Calculated properties

Compound, Space group, Theory, Remark, "Energy of mixing ΔE_mix (reference states: Ca3SiO and Ca3GeO, both in space group Imma) [meV atom⁻¹]"
Ca6SiGeO2, Imm2, rSCAN, doubtful: it includes the strain energy of another functional's geometry, -0.032